Task: estimate the BEEF-vdW result for Hf2Zr2V3Fe3W2 (space group R3m, #160) (remark: doubtful: it includes the strain energy of another functional's geometry).
Answer: mixing enthalpy with respect to R-3m Zr4V3Fe3W2 and R-3m Hf4V3Fe3W2 0.247 meV/atom